GGA-PBEsol gives the band of the Si-H stretch of SiH bonded to four Si (one mode per cell) at the reacting site after the step PH3(g) → PH2* + H* (at an adatom and the nearest rest atom (bare Si and bare Si)) on clean Si(111)-2×2 with adatoms (1.5 nm² supercell) (remark: the product may have lower forms) a harmonic wavenumber of 2061 cm-1.
GGA-PBEsol gives the band of the Si-O stretch of OH bonded to Si (mixed with the motion of the slab's own bonds; the higher in wavenumber of 2 such; one mode per cell) at the reacting site before the step O-Hf(C5H5)(NMe2)2* → O-HfH(C5H5)(NMe2)* + MeN=CH2 (earlier: HfCp(NMe2)3 binds at O-H and loses NMe2 as HNMe2) on alpha-cristobalite SiO2 (101) surface carrying 4.9 × 10¹⁴ single silanols/cm² (1.6 nm² supercell) (remark: such values missed their lab check in r2SCAN+rVV10) a harmonic wavenumber of 981 cm-1.